{"compound": "Sr2Cu2SiGe", "space_group": "P-6m2", "method": "SevenNet-0 (machine-learned potential)", "shear modulus (Hill average) [GPa]": 16.68, "Young's modulus (Hill average) [GPa]": 45.09, "elastic constant C11 [GPa]": 83.36, "elastic constant C12 [GPa]": 52.92, "elastic constant C13 [GPa]": 35.31, "elastic constant C33 [GPa]": 58.05}
{"compound": "Ca2CdI2Br4", "space_group": "C2/m", "method": "SevenNet-l3i5+D3(BJ) (machine-learned potential)", "shear modulus (Hill average) [GPa]": 7.01, "Young's modulus (Hill average) [GPa]": 18.11, "highest zone-centre vibration of the computed cell [cm⁻¹]": 218.4, "energy of mixing from Ca2CdI6 and Ca2CdBr6 in the C2/m structure [meV/atom]": 7.522, "Poisson's ratio (Hill average)": 0.292}
{"compound": "Sr4Ga6O12Te", "space_group": "I-43m", "method": "PBEsol", "shear modulus (Hill average) [GPa]": 19.36, "Young's modulus (Hill average) [GPa]": 53.65, "elastic constant C11 [GPa]": 95.35, "elastic constant C12 [GPa]": 69.80, "elastic constant C44 [GPa]": 25.57}
{"compound": "Cu3BiSe4", "space_group": "P-43m", "method": "PET-OMat-S (machine-learned potential)", "shear modulus (Hill average) [GPa]": 10.63, "Young's modulus (Hill average) [GPa]": 30.06, "elastic constant C11 [GPa]": 69.89, "elastic constant C12 [GPa]": 52.36, "elastic constant C44 [GPa]": 12.09, "Poisson's ratio (Hill average)": 0.414}
{"compound": "MgHg5S3Se3", "space_group": "P3m1", "method": "PBEsol", "shear modulus (Hill average) [GPa]": 14.46, "Young's modulus (Hill average) [GPa]": 39.83, "elastic constant C11 [GPa]": 74.61, "elastic constant C12 [GPa]": 47.46, "elastic constant C13 [GPa]": 39.04, "elastic constant C33 [GPa]": 84.90}
{"compound": "Sn2Ge3", "space_group": "R3m", "method": "PET-OMAD-S (machine-learned potential)", "shear modulus (Hill average) [GPa]": 25.34, "Young's modulus (Hill average) [GPa]": 65.33, "elastic constant C11 [GPa]": 89.58, "elastic constant C12 [GPa]": 34.06, "elastic constant C13 [GPa]": 30.31, "elastic constant C33 [GPa]": 95.86}
{"compound": "Al4Se5S", "space_group": "P1", "method": "PET-OMAD-S+D3(BJ) (machine-learned potential)", "shear modulus (Hill average) [GPa]": 25.19, "Young's modulus (Hill average) [GPa]": 62.58, "highest zone-centre vibration of the computed cell [cm⁻¹]": 431.3, "energy of mixing from Al2Se3 and Al2S3 in the Cc structure [meV/atom]": 2.908, "Poisson's ratio (Hill average)": 0.242, "longitudinal speed of sound in a polycrystal [km/s]": 4.343}
{"compound": "Sr2CuAgP2", "space_group": "P-6m2", "method": "PET-OMat-S (machine-learned potential)", "shear modulus (Hill average) [GPa]": 36.65, "Young's modulus (Hill average) [GPa]": 89.77, "elastic constant C11 [GPa]": 126.6, "elastic constant C12 [GPa]": 42.73, "elastic constant C13 [GPa]": 23.21, "elastic constant C33 [GPa]": 77.66}
{"compound": "ZrPdCuSn", "space_group": "F-43m", "method": "PET-MAD-S 1.6 (machine-learned potential)", "shear modulus (Hill average) [GPa]": 34.19, "Young's modulus (Hill average) [GPa]": 94.49, "elastic constant C11 [GPa]": 155.1, "elastic constant C12 [GPa]": 122.6, "elastic constant C44 [GPa]": 55.94, "Poisson's ratio (Hill average)": 0.382}
{"compound": "Rb3KS2", "space_group": "P-4m2", "method": "SevenNet-l3i5+D3(BJ) (machine-learned potential)", "shear modulus (Hill average) [GPa]": 6.50, "Young's modulus (Hill average) [GPa]": 17.35, "elastic constant C11 [GPa]": 25.70, "elastic constant C12 [GPa]": 15.70, "elastic constant C13 [GPa]": 10.83, "elastic constant C33 [GPa]": 30.41}
{"compound": "TaWNb2C4", "space_group": "Pmm2", "method": "PET-OMat-S (machine-learned potential)", "shear modulus (Hill average) [GPa]": 146.7, "Young's modulus (Hill average) [GPa]": 378.4, "Poisson's ratio (Hill average)": 0.289, "longitudinal speed of sound in a polycrystal [km/s]": 6.736, "transverse speed of sound in a polycrystal [km/s]": 3.667, "elastic Debye temperature [K]": 541.3}
{"compound": "WNi3MgZn", "space_group": "I4/mmm", "method": "MACE-MPA-0 (machine-learned potential)", "shear modulus (Hill average) [GPa]": 61.88, "Young's modulus (Hill average) [GPa]": 160.7, "highest zone-centre vibration of the computed cell [cm⁻¹]": 284.4, "energy of mixing from WNi3Zn2 and WNi3Mg2 in the P4/mmm structure [meV/atom]": -12.95, "Poisson's ratio (Hill average)": 0.299, "longitudinal speed of sound in a polycrystal [km/s]": 4.764}
{"compound": "SiPtO4", "space_group": "P2/m", "method": "MACE-MPA-0 (machine-learned potential)", "remark": "doubtful", "shear modulus (Hill average) [GPa]": 88.90, "Young's modulus (Hill average) [GPa]": 238.3, "Poisson's ratio (Hill average)": 0.340, "longitudinal speed of sound in a polycrystal [km/s]": 6.696, "transverse speed of sound in a polycrystal [km/s]": 3.295, "elastic Debye temperature [K]": 516.4}
{"compound": "Ti6CuRu2Zn3", "space_group": "Cmmm", "method": "PET-OMat-S (machine-learned potential)", "shear modulus (Hill average) [GPa]": 48.72, "Young's modulus (Hill average) [GPa]": 130.8, "highest zone-centre vibration of the computed cell [cm⁻¹]": 277.3, "energy of mixing from Ti2RuZn and Ti2CuZn in the P4/mmm structure [meV/atom]": -2.156, "Poisson's ratio (Hill average)": 0.342, "longitudinal speed of sound in a polycrystal [km/s]": 5.440}
{"compound": "Y4CSeS2", "space_group": "P2/m", "method": "PET-MAD-S 1.6 (machine-learned potential)", "shear modulus (Hill average) [GPa]": 60.27, "Young's modulus (Hill average) [GPa]": 146.2, "Poisson's ratio (Hill average)": 0.213, "longitudinal speed of sound in a polycrystal [km/s]": 5.712, "transverse speed of sound in a polycrystal [km/s]": 3.450, "elastic Debye temperature [K]": 412.0}
{"compound": "Ag2ZnHfTe4", "space_group": "I-4", "method": "SevenNet-l3i5 (machine-learned potential)", "shear modulus (Hill average) [GPa]": 9.43, "Young's modulus (Hill average) [GPa]": 26.13, "elastic constant C11 [GPa]": 45.34, "elastic constant C12 [GPa]": 33.62, "elastic constant C13 [GPa]": 34.45, "elastic constant C33 [GPa]": 47.02}
{"compound": "K2CaGeO4", "space_group": "I-4", "method": "PBEsol", "shear modulus (Hill average) [GPa]": 14.05, "Young's modulus (Hill average) [GPa]": 38.07, "elastic constant C11 [GPa]": 97.61, "elastic constant C12 [GPa]": 30.49, "elastic constant C13 [GPa]": 41.97}
{"compound": "Mg3ZrAu4", "space_group": "Im-3m", "method": "PET-OMat-S (machine-learned potential)", "shear modulus (Hill average) [GPa]": 24.88, "Young's modulus (Hill average) [GPa]": 68.05, "elastic constant C11 [GPa]": 109.4, "elastic constant C12 [GPa]": 73.63, "elastic constant C44 [GPa]": 31.02, "Poisson's ratio (Hill average)": 0.367}
{"compound": "K2InBiI6", "space_group": "R3", "method": "PET-OMat-S (machine-learned potential)", "shear modulus (Hill average) [GPa]": 4.17, "Young's modulus (Hill average) [GPa]": 11.09, "elastic constant C11 [GPa]": 17.51, "elastic constant C12 [GPa]": 9.20, "elastic constant C13 [GPa]": 8.69, "elastic constant C33 [GPa]": 12.20}
{"compound": "Cd2AsI", "space_group": "I-42d", "method": "PBEsol+D3", "shear modulus (Hill average) [GPa]": 8.80, "Young's modulus (Hill average) [GPa]": 24.78, "elastic constant C11 [GPa]": 49.51, "elastic constant C12 [GPa]": 42.77, "elastic constant C13 [GPa]": 40.50}
{"compound": "AuCuAl", "space_group": "Ama2", "method": "PET-MAD-S 1.6 (machine-learned potential)", "shear modulus (Hill average) [GPa]": 34.69, "Young's modulus (Hill average) [GPa]": 95.46, "Poisson's ratio (Hill average)": 0.376, "longitudinal speed of sound in a polycrystal [km/s]": 3.977, "transverse speed of sound in a polycrystal [km/s]": 1.773, "elastic Debye temperature [K]": 244.7}
{"compound": "open-framework Si (Si24)", "method": "PET-OMAD-S (machine-learned potential)", "shear modulus (Hill average) [GPa]": 43.30, "Young's modulus (Hill average) [GPa]": 109.6, "Poisson's ratio (Hill average)": 0.266, "Vickers hardness (empirical estimate) [GPa]": 6.538, "longitudinal speed of sound in a polycrystal [km/s]": 7.919, "transverse speed of sound in a polycrystal [km/s]": 4.474, "measured": "Si (Fd-3m): shear modulus 68.9 GPa, Young's modulus 161 GPa (polycrystal), Poisson's ratio 0.28 (298 K), Vickers hardness 11.7 GPa (175 g load), longitudinal speed of sound 9 km/s (anisotropic), transverse speed of sound 5.34 km/s"}
{"compound": "Mg4SnSiO8", "space_group": "F-43m", "method": "PBEsol", "shear modulus (Hill average) [GPa]": 81.33, "Young's modulus (Hill average) [GPa]": 208.7, "highest zone-centre vibration of the computed cell [cm⁻¹]": 777.9, "energy of mixing from Mg2SiO4 and Mg2SnO4 in the Fd-3m structure [meV/atom]": 30.84, "Poisson's ratio (Hill average)": 0.283, "longitudinal speed of sound in a polycrystal [km/s]": 7.963}
{"compound": "ZnGa2ZrN4", "space_group": "I-4", "method": "PBEsol", "shear modulus (Hill average) [GPa]": 62.25, "Young's modulus (Hill average) [GPa]": 166.3, "elastic constant C11 [GPa]": 230.2, "elastic constant C12 [GPa]": 144.0, "elastic constant C13 [GPa]": 143.6}
{"compound": "HgZnS2", "space_group": "P3m1", "method": "PET-OMAD-S (machine-learned potential)", "shear modulus (Hill average) [GPa]": 22.01, "Young's modulus (Hill average) [GPa]": 59.31, "elastic constant C11 [GPa]": 88.59, "elastic constant C12 [GPa]": 49.13, "elastic constant C13 [GPa]": 47.09, "elastic constant C33 [GPa]": 124.9}
{"compound": "Zr3TiPb2O4", "space_group": "Amm2", "method": "MACE-MPA-0 (machine-learned potential)", "shear modulus (Hill average) [GPa]": 32.80, "Young's modulus (Hill average) [GPa]": 88.07, "highest zone-centre vibration of the computed cell [cm⁻¹]": 497.3, "energy of mixing from Zr2PbO2 and Ti2PbO2 in the I4/mmm structure [meV/atom]": 10.71, "Poisson's ratio (Hill average)": 0.343, "longitudinal speed of sound in a polycrystal [km/s]": 4.042}
{"compound": "Mg2Lu2Zr", "space_group": "I4/mmm", "method": "PET-OMAD-S (machine-learned potential)", "shear modulus (Hill average) [GPa]": 28.48, "Young's modulus (Hill average) [GPa]": 71.20, "elastic constant C11 [GPa]": 88.43, "elastic constant C12 [GPa]": 17.34, "elastic constant C13 [GPa]": 36.61, "elastic constant C33 [GPa]": 68.96}
{"compound": "Cd5S4Se", "space_group": "Cm", "method": "Stillinger-Weber (force field)", "shear modulus (Hill average) [GPa]": 39.25, "Young's modulus (Hill average) [GPa]": 96.52, "Poisson's ratio (Hill average)": 0.230, "longitudinal speed of sound in a polycrystal [km/s]": 4.714, "transverse speed of sound in a polycrystal [km/s]": 2.793, "elastic Debye temperature [K]": 313.4}
{"compound": "CoInSb", "space_group": "F-43m", "method": "MACE-MPA-0 (machine-learned potential)", "shear modulus (Hill average) [GPa]": 37.90, "Young's modulus (Hill average) [GPa]": 97.25, "elastic constant C11 [GPa]": 137.8, "elastic constant C12 [GPa]": 43.11, "elastic constant C44 [GPa]": 32.64, "Poisson's ratio (Hill average)": 0.283}
{"compound": "ZrGe", "space_group": "Fm-3m", "method": "PET-OMAD-S (machine-learned potential)", "shear modulus (Hill average) [GPa]": 47.58, "Young's modulus (Hill average) [GPa]": 125.4, "elastic constant C11 [GPa]": 280.9, "elastic constant C12 [GPa]": 31.32, "elastic constant C44 [GPa]": 21.61, "Poisson's ratio (Hill average)": 0.318}
{"compound": "Li2HgSe", "space_group": "Fm-3m", "method": "PBEsol", "shear modulus (Hill average) [GPa]": 13.08, "Young's modulus (Hill average) [GPa]": 35.17, "elastic constant C11 [GPa]": 89.54, "elastic constant C12 [GPa]": 11.65, "elastic constant C44 [GPa]": 4.96, "Poisson's ratio (Hill average)": 0.344}
{"compound": "Sc3RhNi2", "space_group": "P4/mmm", "method": "MACE-MPA-0 (machine-learned potential)", "shear modulus (Hill average) [GPa]": 46.82, "Young's modulus (Hill average) [GPa]": 123.7, "elastic constant C11 [GPa]": 190.2, "elastic constant C12 [GPa]": 76.95, "elastic constant C13 [GPa]": 78.87, "elastic constant C33 [GPa]": 186.6}